Relaxed structures from a DFT study of these cases:
- MoO2Cl2 adsorbed on a full inhibitor layer of acetylacetone (enol) (bound by Hacac + OH* → C5H7O2* + H2O; 3.1 per nm²) on amorphous Ta2O5 with 4.7 OH per nm²
- the reaction O-H* + MoO2Cl2 → O-MoO2Cl* + HCl at a full inhibitor layer of acetylacetone (enol) (bound by Hacac + OH* → C5H7O2* + H2O; 3.1 per nm²) on amorphous Ta2O5 with 4.7 OH per nm²
- the reaction [C5H7O2]* + MoO2Cl2 → Cl* + [C5H7O2]MoO2Cl* at a full inhibitor layer of acetylacetone (enol) (bound by Hacac + OH* → C5H7O2* + H2O; 3.1 per nm²) on amorphous Ta2O5 with 4.7 OH per nm²
- MoO2Cl2 adsorbed on a full inhibitor layer of acetylacetone (enol) (bound by Hacac + OH* → C5H7O2* + H2O; 3.1 per nm²), less one molecule per cell, on amorphous Ta2O5 with 4.7 OH per nm²
- the reaction O-H* + MoO2Cl2 → O-MoO2Cl* + HCl at a full inhibitor layer of acetylacetone (enol) (bound by Hacac + OH* → C5H7O2* + H2O; 3.1 per nm²), less one molecule per cell, on amorphous Ta2O5 with 4.7 OH per nm²
- the reaction O-H* + MoO2Cl2 → O-MoOCl2(OH)* at a full inhibitor layer of acetylacetone (enol) (bound by Hacac + OH* → C5H7O2* + H2O; 3.1 per nm²), less one molecule per cell, on amorphous Ta2O5 with 4.7 OH per nm²
- the reaction [C5H7O2]* + MoO2Cl2 → Cl* + [C5H7O2]MoO2Cl* at a full inhibitor layer of acetylacetone (enol) (bound by Hacac + OH* → C5H7O2* + H2O; 3.1 per nm²), less one molecule per cell, on amorphous Ta2O5 with 4.7 OH per nm²

They can include metastable forms and reference structures, such as a clean host or a free molecule. Learned potentials proposed many of the starting structures, and made any amorphous part.

A slab (C15H30O69Ta24), relaxed in r2SCAN+rVV10 with the first 49 atoms held:
138
Lattice="11.1278 0 0 -0.443 11.4116 0 0 0 30" pbc="T T F"
H 3.724 9.519 6
H 2.882 7.387 6.176
O 2.842 9.295 6.318
O 2.924 6.495 6.567
H 0.595 9.244 6.573
H 1.854 0.684 7.546
O 0.745 9.534 7.479
H 6.773 5.905 7.679
O 9.882 7.999 7.74
O 7.698 6.181 7.752
O 4.599 10.291 7.785
O 2.536 0.328 8.125
O 4.84 5.154 8.054
Ta 2.679 9.712 8.248
Ta 3.183 6.081 8.387
O 7.596 0.341 8.471
O 9.711 10.951 8.577
H 5.228 4.593 8.747
O 1.61 5.16 8.701
O 10.525 2.332 8.774
O 10.202 5.142 8.752
Ta 9.133 6.652 8.841
O 3.209 7.957 8.753
Ta 5.841 0.005 9.033
O 1.934 2.64 8.963
Ta 10.502 9.309 9.037
O 4.866 1.625 9.154
Ta 9.224 1.087 9.33
Ta 0.371 3.85 9.551
O 7.918 2.576 9.663
O 1.227 9.525 9.707
Ta 3.028 1.444 9.814
O 8.508 8.423 9.819
O 3.427 10.754 9.916
O -0.254 7.551 10.129
O 3.652 5.793 10.381
O 8.093 5.995 10.474
O 5.946 4.169 10.618
O 5.814 10.594 10.649
Ta 7.89 4.029 10.814
O 9.86 3.814 10.904
O 9.649 0.663 11.041
O 5.704 8.032 10.97
O 10.435 9.963 11.014
O 1.763 1.004 11.234
O 3.557 2.826 11.165
O 1.224 3.877 11.188
Ta 7.494 7.897 11.373
O 2.809 8.551 11.393
Ta 4.341 4.615 11.55
Ta 0.813 8.446 11.564
Ta 4.322 9.599 11.637
Ta 0.24 0.014 12.2
O -0.07 2.027 12.52
O 7.736 9.383 12.507
O 7.983 3.519 12.568
O 1.377 6.787 12.561
Ta 1.955 2.695 12.697
O 1.023 9.993 12.68
O 3.706 11.081 12.679
O 10.338 8.058 12.806
O 5.382 5.537 12.873
Ta 10.02 3.572 12.977
O 2.944 4.58 12.976
O 9.953 5.425 12.981
O 7.739 6.824 13.021
O 4.8 8.855 13.37
O 3.606 2.233 13.591
O 1.588 0.876 13.688
O 9.818 11.046 13.729
O 0.759 3.918 13.78
Ta 1.764 5.771 14.058
Ta 9.692 6.952 14.137
O 7.418 0.056 14.209
Ta 8.304 10.128 14.186
Ta 3.383 0.447 14.3
Ta 6.549 5.887 14.312
O 9.311 3.121 14.691
O 2.991 7.019 14.782
O 0.175 6.465 15.023
O 8.745 8.435 14.994
O 2.982 9.995 15.038
O 6.404 4.145 15.098
Ta 4.149 8.531 15.12
O 8.364 5.681 15.22
O 5.66 7.084 15.331
O 5.021 0.793 15.374
O 2.411 4.357 15.665
O 5.642 9.718 15.934
Ta 6.681 0.309 16.006
O 2.522 1.27 16.015
Ta 8.061 3.744 15.963
O 8.125 10.657 16.202
O 7.523 1.997 16.419
H 6.014 9.192 16.724
C 2.966 4.226 16.793
H 8.189 9.942 16.849
H 4.429 5.723 17.106
O 3.811 8.316 17.122
C 2.933 1.684 17.15
O 9.65 4.133 17.189
H 2.785 6.295 17.231
C 3.167 3.013 17.493
C 3.435 5.465 17.485
H 0.543 5.803 17.602
O 7.107 4.508 17.693
H 3.379 11.277 17.793
O 6.44 0.074 17.942
O 6.631 8.588 17.972
H 1.614 9.19 18.022
C 3.144 0.623 18.187
C 9.867 4.923 18.178
H 2.181 0.142 18.378
C 0.171 5.213 18.446
C 3.636 8.625 18.355
H 6.831 0.77 18.476
H 3.576 3.148 18.486
H 0.744 4.283 18.452
H 3.501 5.342 18.566
C 7.503 5.16 18.713
H 1.814 7.65 18.837
C 2.198 8.671 18.784
C 8.847 5.463 18.951
H 3.549 1.011 19.12
C 6.055 8.814 19.056
H 5.747 6.244 19.182
C 4.645 8.851 19.272
H 0.318 5.761 19.375
C 6.44 5.563 19.679
H 9.105 6.073 19.805
H 2.066 9.149 19.753
H 5.868 4.676 19.963
H 7.898 8.609 20.118
H 4.323 9.089 20.278
C 6.928 9.083 20.257
H 7.087 10.164 20.31
H 6.847 6.042 20.567
H 6.473 8.763 21.195

A slab (C15Cl2H30MoO71Ta24), relaxed in r2SCAN+rVV10 with the first 49 atoms held:
143
Lattice="11.1278 0 0 -0.443 11.4116 0 0 0 27.5" pbc="T T F"
H 3.724 9.519 6
H 2.882 7.387 6.176
O 2.842 9.295 6.318
O 2.924 6.495 6.567
H 0.595 9.244 6.573
H 1.854 0.684 7.546
O 0.745 9.534 7.479
H 6.773 5.905 7.679
O 9.882 7.999 7.74
O 7.698 6.181 7.752
O 4.599 10.291 7.785
O 2.536 0.328 8.125
O 4.84 5.154 8.054
Ta 2.679 9.712 8.248
Ta 3.183 6.081 8.387
O 7.596 0.341 8.471
O 9.711 10.951 8.577
H 5.228 4.593 8.747
O 1.61 5.16 8.701
O 10.525 2.332 8.774
O 10.202 5.142 8.752
Ta 9.133 6.652 8.841
O 3.209 7.957 8.753
Ta 5.841 0.005 9.033
O 1.934 2.64 8.963
Ta 10.502 9.309 9.037
O 4.866 1.625 9.154
Ta 9.224 1.087 9.33
Ta 0.371 3.85 9.551
O 7.918 2.576 9.663
O 1.227 9.525 9.707
Ta 3.028 1.444 9.814
O 8.508 8.423 9.819
O 3.427 10.754 9.916
O -0.254 7.551 10.129
O 3.652 5.793 10.381
O 8.093 5.995 10.474
O 5.946 4.169 10.618
O 5.814 10.594 10.649
Ta 7.89 4.029 10.814
O 9.86 3.814 10.904
O 9.649 0.663 11.041
O 5.704 8.032 10.97
O 10.435 9.963 11.014
O 1.763 1.004 11.234
O 3.557 2.826 11.165
O 1.224 3.877 11.188
Ta 7.494 7.897 11.373
O 2.809 8.551 11.393
Ta 4.343 4.617 11.552
Ta 0.815 8.442 11.564
Ta 4.319 9.608 11.639
Ta 0.248 0.012 12.194
O -0.067 2.026 12.533
O 7.733 9.396 12.489
O 7.978 3.487 12.56
O 1.371 6.787 12.563
Ta 1.956 2.702 12.697
O 1.014 9.985 12.688
O 3.734 11.1 12.677
O 10.323 8.047 12.794
O 5.37 5.547 12.882
Ta 10.002 3.56 12.992
O 2.938 4.585 12.972
O 9.918 5.414 12.983
O 7.712 6.835 13.034
O 4.777 8.83 13.361
O 3.627 2.256 13.591
O 1.613 0.877 13.687
O 9.81 11.063 13.711
O 0.753 3.922 13.777
Ta 1.757 5.765 14.062
Ta 9.666 6.948 14.125
O 7.359 0.033 14.207
Ta 8.302 10.137 14.17
Ta 3.409 0.482 14.31
Ta 6.515 5.899 14.34
O 9.292 3.148 14.713
O 2.958 7.042 14.798
O 0.151 6.45 15.002
O 8.738 8.46 14.976
O 2.996 10.019 14.983
O 6.389 4.159 15.098
Ta 4.135 8.537 15.119
O 8.337 5.705 15.231
O 5.046 0.76 15.446
O 5.601 7.06 15.396
O 2.409 4.387 15.667
O 5.703 9.641 15.903
Ta 6.737 0.32 16.013
O 2.556 1.291 16.016
Ta 8.047 3.778 16.003
O 8.202 10.759 16.141
O 7.474 2.024 16.442
H 1.082 7.895 16.475
H 6.151 9.15 16.623
H 1.139 9.634 16.612
C 2.96 4.257 16.802
H 8.353 10.102 16.849
C 3.001 1.708 17.144
H 4.371 5.798 17.149
O 3.571 8.522 17.131
O 9.604 4.147 17.229
C 1.192 8.708 17.195
H 2.702 6.306 17.274
C 3.201 3.043 17.485
C 3.384 5.5 17.515
H 0.563 5.696 17.649
O 7.076 4.606 17.668
H 3.417 11.258 17.708
H 0.371 8.69 17.909
C 2.527 8.665 17.864
O 6.172 11.257 17.938
C 3.281 0.65 18.164
C 9.828 4.947 18.223
Cl 7.624 8.713 18.264
H 2.327 0.215 18.48
H 3.622 3.181 18.473
C 0.135 5.186 18.517
H 0.66 4.232 18.606
H 3.443 5.367 18.594
C 7.462 5.292 18.678
H 3.809 1.021 19.041
C 8.812 5.537 18.952
H 5.784 6.53 19.009
C 2.598 8.795 19.251
H 0.285 5.791 19.408
O 4.838 9.444 19.431
C 6.391 5.813 19.57
Mo 6.644 10.58 19.58
H 9.062 6.181 19.782
H 1.663 8.743 19.793
O 8.496 0.029 19.859
H 5.737 4.988 19.861
C 3.738 9.153 19.99
H 6.791 6.318 20.445
O 5.966 0.265 20.665
H 6.456 0.916 21.18
Cl 7.124 9.085 21.4
C 3.639 9.253 21.481
H 2.645 9.004 21.843
H 3.916 10.261 21.795
H 4.38 8.584 21.924

A slab (C15H30O69Ta24), relaxed in r2SCAN+rVV10 with the first 49 atoms held:
138
Lattice="11.1278 0 0 -0.443 11.4116 0 0 0 30" pbc="T T F"
H 3.724 9.519 6
H 2.882 7.387 6.176
O 2.842 9.295 6.318
O 2.924 6.495 6.567
H 0.595 9.244 6.573
H 1.854 0.684 7.546
O 0.745 9.534 7.479
H 6.773 5.905 7.679
O 9.882 7.999 7.74
O 7.698 6.181 7.752
O 4.599 10.291 7.785
O 2.536 0.328 8.125
O 4.84 5.154 8.054
Ta 2.679 9.712 8.248
Ta 3.183 6.081 8.387
O 7.596 0.341 8.471
O 9.711 10.951 8.577
H 5.228 4.593 8.747
O 1.61 5.16 8.701
O 10.525 2.332 8.774
O 10.202 5.142 8.752
Ta 9.133 6.652 8.841
O 3.209 7.957 8.753
Ta 5.841 0.005 9.033
O 1.934 2.64 8.963
Ta 10.502 9.309 9.037
O 4.866 1.625 9.154
Ta 9.224 1.087 9.33
Ta 0.371 3.85 9.551
O 7.918 2.576 9.663
O 1.227 9.525 9.707
Ta 3.028 1.444 9.814
O 8.508 8.423 9.819
O 3.427 10.754 9.916
O -0.254 7.551 10.129
O 3.652 5.793 10.381
O 8.093 5.995 10.474
O 5.946 4.169 10.618
O 5.814 10.594 10.649
Ta 7.89 4.029 10.814
O 9.86 3.814 10.904
O 9.649 0.663 11.041
O 5.704 8.032 10.97
O 10.435 9.963 11.014
O 1.763 1.004 11.234
O 3.557 2.826 11.165
O 1.224 3.877 11.188
Ta 7.494 7.897 11.373
O 2.809 8.551 11.393
Ta 4.344 4.616 11.55
Ta 0.813 8.447 11.562
Ta 4.316 9.621 11.636
Ta 0.23 0.01 12.215
O -0.067 2.026 12.516
O 1.362 6.77 12.541
O 7.754 9.381 12.5
O 7.983 3.513 12.565
Ta 1.959 2.683 12.693
O 1 9.982 12.699
O 3.716 11.095 12.676
O 10.332 8.053 12.806
O 5.384 5.532 12.881
Ta 10.023 3.567 12.974
O 2.948 4.571 12.973
O 9.956 5.422 12.978
O 7.734 6.827 13.03
O 4.83 8.872 13.368
O 3.61 2.239 13.604
O 1.596 0.869 13.676
O 9.747 11.09 13.71
O 0.764 3.909 13.78
Ta 1.764 5.761 14.036
Ta 9.692 6.943 14.132
Ta 8.274 10.105 14.202
Ta 3.395 0.461 14.329
Ta 6.542 5.888 14.326
O 6.792 11.253 14.296
O 9.305 3.117 14.682
O 3.006 7.009 14.711
O 0.178 6.459 15.016
O 8.751 8.44 15.011
O 2.962 9.985 14.966
O 6.407 4.155 15.12
Ta 4.141 8.531 15.088
O 8.371 5.682 15.217
O 5.647 7.081 15.351
O 4.991 0.777 15.468
O 2.428 4.36 15.695
O 2.455 1.207 16.013
Ta 8.077 3.744 15.975
Ta 6.66 0.298 16.128
O 5.535 9.649 16.127
O 8.147 10.725 16.21
O 7.488 2.011 16.404
C 3.093 4.155 16.749
H 3.679 6.205 16.843
H 0.956 7.703 16.915
H 1.082 9.443 16.884
H 8.418 10.14 16.921
O 3.497 8.324 17.034
H 5.507 9.308 17.049
C 2.898 1.618 17.147
O 9.729 4.069 17.149
C 3.813 5.293 17.4
C 3.207 2.93 17.459
H 4.877 5.055 17.459
H 0.837 5.451 17.456
C 1.204 8.568 17.533
O 7.238 4.643 17.678
H 3.291 11.183 17.756
O 6.467 0.045 18
C 2.635 8.516 17.959
C 10.028 4.929 18.055
C 3.095 0.549 18.176
H 2.127 0.088 18.393
H 3.687 3.047 18.424
C 0.349 5.062 18.354
H 3.455 5.436 18.424
H 0.519 8.643 18.377
H 0.782 4.075 18.53
H 5.869 10.648 18.524
C 7.702 5.449 18.557
C 9.069 5.678 18.728
H 6.14 6.852 18.8
O 5.346 9.048 18.907
H 3.538 0.918 19.099
H 0.544 5.725 19.195
C 3.022 8.706 19.278
C 6.697 6.136 19.413
H 9.389 6.374 19.489
C 4.358 8.964 19.68
H 5.978 5.407 19.791
H 2.245 8.781 20.026
H 7.16 6.675 20.236
C 4.62 9.198 21.149
H 5.146 10.147 21.271
H 5.291 8.416 21.513
H 3.715 9.199 21.752

A slab (C15Cl2H30MoO71Ta24), relaxed in r2SCAN+rVV10 with the first 49 atoms held:
143
Lattice="11.1278 0 0 -0.443 11.4116 0 0 0 27.5" pbc="T T F"
H 3.724 9.519 6
H 2.882 7.387 6.176
O 2.842 9.295 6.318
O 2.924 6.495 6.567
H 0.595 9.244 6.573
H 1.854 0.684 7.546
O 0.745 9.534 7.479
H 6.773 5.905 7.679
O 9.882 7.999 7.74
O 7.698 6.181 7.752
O 4.599 10.291 7.785
O 2.536 0.328 8.125
O 4.84 5.154 8.054
Ta 2.679 9.712 8.248
Ta 3.183 6.081 8.387
O 7.596 0.341 8.471
O 9.711 10.951 8.577
H 5.228 4.593 8.747
O 1.61 5.16 8.701
O 10.525 2.332 8.774
O 10.202 5.142 8.752
Ta 9.133 6.652 8.841
O 3.209 7.957 8.753
Ta 5.841 0.005 9.033
O 1.934 2.64 8.963
Ta 10.502 9.309 9.037
O 4.866 1.625 9.154
Ta 9.224 1.087 9.33
Ta 0.371 3.85 9.551
O 7.918 2.576 9.663
O 1.227 9.525 9.707
Ta 3.028 1.444 9.814
O 8.508 8.423 9.819
O 3.427 10.754 9.916
O -0.254 7.551 10.129
O 3.652 5.793 10.381
O 8.093 5.995 10.474
O 5.946 4.169 10.618
O 5.814 10.594 10.649
Ta 7.89 4.029 10.814
O 9.86 3.814 10.904
O 9.649 0.663 11.041
O 5.704 8.032 10.97
O 10.435 9.963 11.014
O 1.763 1.004 11.234
O 3.557 2.826 11.165
O 1.224 3.877 11.188
Ta 7.494 7.897 11.373
O 2.809 8.551 11.393
Ta 4.333 4.604 11.556
Ta 0.808 8.449 11.565
Ta 4.325 9.59 11.64
Ta 0.224 0.017 12.202
O 7.809 9.395 12.437
O 11.034 2.043 12.516
O 8.005 3.519 12.589
O 1.352 6.814 12.567
Ta 1.938 2.699 12.694
O 1 9.993 12.7
O 3.691 11.089 12.668
O 10.298 8.092 12.777
O 5.39 5.433 12.944
O 9.988 5.457 12.89
Ta 10.03 3.6 12.982
O 2.938 4.592 12.984
O 7.697 6.827 13.015
O 4.785 8.886 13.392
O 3.583 2.229 13.57
O 1.55 0.877 13.681
O 9.739 11.098 13.696
O 0.765 3.928 13.771
Ta 1.778 5.79 14.076
Ta 9.689 6.937 14.075
O 6.645 11.014 14.145
Ta 8.29 10.069 14.173
Ta 3.355 0.432 14.268
Ta 6.526 5.907 14.364
O 3.046 7.028 14.716
O 9.441 3.3 14.792
O 0.152 6.517 14.987
O 8.714 8.416 14.983
O 2.945 10.005 15.035
O 8.384 5.645 15.108
Ta 4.153 8.553 15.155
O 5.715 7.201 15.34
O 4.902 0.808 15.405
O 6.392 4.334 15.445
O 7.384 2.03 15.738
O 2.168 4.611 15.794
Ta 6.63 0.342 15.861
O 2.441 1.463 15.926
Ta 8.136 3.774 16.053
O 8.174 10.879 16.074
O 5.483 9.774 16.218
H 8.818 11.398 16.573
C 1.829 4.293 16.986
H 1.28 9.771 17.024
C 2.507 1.819 17.132
H 0.985 8.05 17.092
O 3.551 8.233 17.09
H 0.432 5.861 17.241
H 5.514 9.456 17.171
H 8.902 7.834 17.376
O 8.916 5.071 17.495
H 3.523 0.013 17.637
C 2.068 3.069 17.615
Cl 9.524 2.228 17.653
C 1.354 8.893 17.676
C 1.221 5.381 17.82
O 6.754 0.495 17.876
O 6.88 3.46 17.975
H 4.28 3.939 18.048
C 8.215 5.982 18.05
H 1.988 6.134 18.024
C 2.8 8.717 18.019
C 3.007 0.826 18.143
C 8.878 7.28 18.325
C 6.249 4.56 18.391
C 6.854 5.795 18.367
H 6.207 11.065 18.364
H 9.91 7.116 18.637
H 0.735 9.058 18.557
H 2.163 0.413 18.703
H 1.913 3.089 18.688
H 6.29 6.653 18.709
H 0.814 5.008 18.758
O 5.615 9.301 18.763
H 3.682 1.292 18.864
C 4.861 4.39 18.859
H 8.332 7.881 19.049
H 4.418 5.344 19.139
C 3.292 9.09 19.258
Mo 7.546 2.003 19.418
C 4.656 9.328 19.581
H 4.813 3.694 19.699
H 2.565 9.338 20.02
Cl 8.702 0.176 20.204
O 6.038 1.818 20.157
O 8.263 3.231 20.316
C 4.977 9.736 20.993
H 5.136 10.82 21.013
H 5.915 9.275 21.301
H 4.184 9.489 21.696

A slab (C15Cl2H30MoO71Ta24), relaxed in r2SCAN+rVV10 with the first 49 atoms held:
143
Lattice="11.1278 0 0 -0.443 11.4116 0 0 0 27.5" pbc="T T F"
H 3.724 9.519 6
H 2.882 7.387 6.176
O 2.842 9.295 6.318
O 2.924 6.495 6.567
H 0.595 9.244 6.573
H 1.854 0.684 7.546
O 0.745 9.534 7.479
H 6.773 5.905 7.679
O 9.882 7.999 7.74
O 7.698 6.181 7.752
O 4.599 10.291 7.785
O 2.536 0.328 8.125
O 4.84 5.154 8.054
Ta 2.679 9.712 8.248
Ta 3.183 6.081 8.387
O 7.596 0.341 8.471
O 9.711 10.951 8.577
H 5.228 4.593 8.747
O 1.61 5.16 8.701
O 10.525 2.332 8.774
O 10.202 5.142 8.752
Ta 9.133 6.652 8.841
O 3.209 7.957 8.753
Ta 5.841 0.005 9.033
O 1.934 2.64 8.963
Ta 10.502 9.309 9.037
O 4.866 1.625 9.154
Ta 9.224 1.087 9.33
Ta 0.371 3.85 9.551
O 7.918 2.576 9.663
O 1.227 9.525 9.707
Ta 3.028 1.444 9.814
O 8.508 8.423 9.819
O 3.427 10.754 9.916
O -0.254 7.551 10.129
O 3.652 5.793 10.381
O 8.093 5.995 10.474
O 5.946 4.169 10.618
O 5.814 10.594 10.649
Ta 7.89 4.029 10.814
O 9.86 3.814 10.904
O 9.649 0.663 11.041
O 5.704 8.032 10.97
O 10.435 9.963 11.014
O 1.763 1.004 11.234
O 3.557 2.826 11.165
O 1.224 3.877 11.188
Ta 7.494 7.897 11.373
O 2.809 8.551 11.393
Ta 4.334 4.605 11.555
Ta 0.809 8.451 11.564
Ta 4.324 9.593 11.642
Ta 0.224 0.018 12.202
O 7.811 9.395 12.435
O 11.034 2.043 12.514
O 8.006 3.522 12.59
O 1.354 6.813 12.566
Ta 1.939 2.697 12.693
O 1 9.994 12.699
O 3.687 11.087 12.672
O 10.301 8.093 12.78
O 5.392 5.433 12.943
O 9.991 5.458 12.89
Ta 10.032 3.601 12.981
O 2.939 4.59 12.983
O 7.7 6.827 13.015
O 4.786 8.883 13.392
O 3.581 2.227 13.573
O 1.546 0.878 13.683
O 9.739 11.098 13.696
O 0.766 3.928 13.77
Ta 1.78 5.791 14.072
Ta 9.69 6.937 14.076
O 6.644 11.009 14.144
Ta 8.291 10.067 14.172
Ta 3.351 0.431 14.277
Ta 6.529 5.904 14.363
O 3.047 7.025 14.717
O 9.444 3.299 14.791
O 0.154 6.514 14.987
O 8.713 8.414 14.984
O 2.948 10.001 15.035
O 8.387 5.644 15.109
Ta 4.157 8.55 15.155
O 5.717 7.197 15.34
O 4.906 0.808 15.403
O 6.395 4.33 15.44
O 7.389 2.027 15.734
O 2.175 4.597 15.787
Ta 6.633 0.341 15.86
O 2.442 1.433 15.939
Ta 8.139 3.772 16.051
O 8.183 10.882 16.072
O 5.489 9.772 16.218
H 9.273 0.016 16.54
C 1.837 4.284 16.979
H 1.279 9.754 17.004
C 2.499 1.803 17.143
H 0.995 8.031 17.063
O 3.558 8.23 17.089
H 0.439 5.85 17.235
H 5.51 9.459 17.173
H 8.879 7.848 17.393
O 8.928 5.067 17.493
C 2.076 3.06 17.613
H 3.604 0.066 17.686
Cl 9.527 2.222 17.65
C 1.351 8.875 17.655
C 1.231 5.373 17.813
O 6.753 0.495 17.875
O 6.888 3.462 17.97
H 4.294 3.951 18.013
H 1.997 6.128 18.01
C 2.795 8.708 18.012
C 8.231 5.978 18.051
C 2.962 0.804 18.164
C 8.897 7.273 18.331
C 6.258 4.564 18.383
C 6.868 5.796 18.366
H 6.2 11.066 18.365
H 0.722 9.033 18.529
H 2.095 0.283 18.582
H 9.941 7.109 18.598
H 1.924 3.09 18.686
H 6.307 6.654 18.709
C 4.864 4.397 18.834
H 0.829 5.002 18.753
O 5.597 9.321 18.77
H 3.497 1.277 18.989
H 4.42 5.35 19.113
H 8.376 7.855 19.088
C 3.275 9.087 19.254
Mo 7.548 2.002 19.416
C 4.635 9.341 19.583
H 4.804 3.695 19.669
H 2.54 9.329 20.011
Cl 8.694 0.174 20.208
O 6.037 1.829 20.151
O 8.27 3.229 20.31
C 4.943 9.766 20.992
H 5.091 10.851 21.002
H 5.884 9.317 21.31
H 4.148 9.518 21.693
